Simulation summary

An As substitutional on Al in α-alumina (charge +2, no free-carrier scattering, 1e20 defects/cm³) was studied in PBEsol (partly with r2SCAN force constants) + T-matrix and Boltzmann transport (remark: the same calculation in r2SCAN missed its lab check on dopants that give free carriers), where its mean inverse phonon lifetime at 2 THz from the defect mass difference alone equals 0.30 ns⁻¹, its mean inverse phonon lifetime at 3 THz from the defect mass difference alone equals 2.1 ns⁻¹, its mean inverse phonon lifetime at 4 THz from the defect mass difference alone equals 11 ns⁻¹, its mean inverse phonon lifetime at 6 THz from the defect mass difference alone equals 150 ns⁻¹, its mean inverse phonon lifetime at 8 THz from the defect mass difference alone equals 77 ns⁻¹ and its mean inverse phonon lifetime at 12 THz from the defect mass difference alone equals 36 ns⁻¹. Ce on C's site in C [Fd-3m] (charge +2, no free-carrier scattering, 1e20 defects/cm³) was studied in HSE06 (partly with r2SCAN force constants) + T-matrix and Boltzmann transport (remark: the same calculation in r2SCAN missed its lab check on dopants that give free carriers; from a small supercell, whose images affect the defect strongly), where its mean inverse phonon lifetime at 4 THz from the defect mass difference alone equals 9.5 ns⁻¹, its mean inverse phonon lifetime at 6 THz from the defect mass difference alone equals 260 ns⁻¹, its mean inverse phonon lifetime at 8 THz from the defect mass difference alone equals 690 ns⁻¹, its mean inverse phonon lifetime at 12 THz from the defect mass difference alone equals 95 ns⁻¹, its mean inverse phonon lifetime at 16 THz from the defect mass difference alone equals 59 ns⁻¹ and its mean inverse phonon lifetime at 24 THz from the defect mass difference alone equals 75 ns⁻¹. Within r2SCAN + T-matrix and Boltzmann transport, Zn on Ga's site in α-Ga2O3 [R-3c] (charge -1, no free-carrier scattering, 1e20 defects/cm³) (remark: this method missed its lab check on dopants that give free carriers) is found to have a mean inverse phonon lifetime at 1.5 THz from the defect mass difference alone of 0.00097 ns⁻¹, a mean inverse phonon lifetime at 2 THz from the defect mass difference alone of 0.0034 ns⁻¹, a mean inverse phonon lifetime at 3 THz from the defect mass difference alone of 0.025 ns⁻¹, a mean inverse phonon lifetime at 4 THz from the defect mass difference alone of 0.17 ns⁻¹, a mean inverse phonon lifetime at 6 THz from the defect mass difference alone of 0.40 ns⁻¹ and a mean inverse phonon lifetime at 8 THz from the defect mass difference alone of 0.55 ns⁻¹. A La substitutional on Si in 3C-silicon carbide [F-43m] (neutral, 1 unpaired electron, 1e20 defects/cm³) was studied in r2SCAN + T-matrix and Boltzmann transport (remark: this method missed its lab check; leaves out scattering by the defect's spin or reorientation), where its mean inverse phonon lifetime at 2 THz from the defect mass difference alone equals 1.4 ns⁻¹, its mean inverse phonon lifetime at 3 THz from the defect mass difference alone equals 13 ns⁻¹, its mean inverse phonon lifetime at 4 THz from the defect mass difference alone equals 120 ns⁻¹, its mean inverse phonon lifetime at 6 THz from the defect mass difference alone equals 240 ns⁻¹, its mean inverse phonon lifetime at 8 THz from the defect mass difference alone equals 74 ns⁻¹ and its mean inverse phonon lifetime at 12 THz from the defect mass difference alone equals 60 ns⁻¹. Within PBEsol (partly with r2SCAN force constants) + T-matrix and Boltzmann transport, Zr on In's site in ZnInGaO4 [R3m] (ordered model, charge +1, no free-carrier scattering, 1e20 defects/cm³) (remark: the same calculation in r2SCAN missed its lab check on dopants that give free carriers; the change in the bonds probably reaches beyond the atoms calculated; the real, disordered material conducts heat much less well) is found to have a mean inverse phonon lifetime at 0.5 THz from the defect mass difference alone of 0.00070 ns⁻¹, a mean inverse phonon lifetime at 1 THz from the defect mass difference alone of 0.011 ns⁻¹, a mean inverse phonon lifetime at 1.5 THz from the defect mass difference alone of 0.064 ns⁻¹, a mean inverse phonon lifetime at 2 THz from the defect mass difference alone of 0.18 ns⁻¹, a mean inverse phonon lifetime at 3 THz from the defect mass difference alone of 11 ns⁻¹ and a mean inverse phonon lifetime at 4 THz from the defect mass difference alone of 4.9 ns⁻¹. A W substitutional on Ga in cubic gallium phosphide (charge +1, 2 unpaired electrons, no free-carrier scattering, 1e20 defects/cm³) was studied in r2SCAN + T-matrix and Boltzmann transport (remark: this method missed its lab check on dopants that give free carriers; leaves out scattering by the defect's spin or reorientation), where its mean inverse phonon lifetime at 0.5 THz from the defect mass difference alone equals 0.026 ns⁻¹, its mean inverse phonon lifetime at 1 THz from the defect mass difference alone equals 0.59 ns⁻¹, its mean inverse phonon lifetime at 1.5 THz from the defect mass difference alone equals 6.4 ns⁻¹, its mean inverse phonon lifetime at 2 THz from the defect mass difference alone equals 93 ns⁻¹ and its mean inverse phonon lifetime at 3 THz from the defect mass difference alone equals 41 ns⁻¹. Within PBEsol (partly with r2SCAN force constants) + T-matrix and Boltzmann transport, a Bi substitutional on P in ZB indium phosphide (neutral, 1e20 defects/cm³) (remark: the same calculation in r2SCAN missed its lab check) is found to have a mean inverse phonon lifetime at 0.5 THz from the defect mass difference alone of 0.16 ns⁻¹, a mean inverse phonon lifetime at 1 THz from the defect mass difference alone of 7.0 ns⁻¹, a mean inverse phonon lifetime at 1.5 THz from the defect mass difference alone of 68 ns⁻¹, a mean inverse phonon lifetime at 2 THz from the defect mass difference alone of 17 ns⁻¹ and a mean inverse phonon lifetime at 3 THz from the defect mass difference alone of 5.6 ns⁻¹. A K substitutional on Mg in magnesium oxide (MgO) [Fm-3m] (charge -1, no free-carrier scattering, 1e20 defects/cm³) was studied in HSE06 (partly with r2SCAN force constants) + T-matrix and Boltzmann transport (remark: the same calculation in r2SCAN missed its lab check on dopants that give free carriers), where its mean inverse phonon lifetime at 2 THz from the defect mass difference alone equals 0.037 ns⁻¹, its mean inverse phonon lifetime at 3 THz from the defect mass difference alone equals 0.22 ns⁻¹, its mean inverse phonon lifetime at 4 THz from the defect mass difference alone equals 0.91 ns⁻¹, its mean inverse phonon lifetime at 6 THz from the defect mass difference alone equals 12 ns⁻¹, its mean inverse phonon lifetime at 8 THz from the defect mass difference alone equals 47 ns⁻¹ and its mean inverse phonon lifetime at 12 THz from the defect mass difference alone equals 11 ns⁻¹.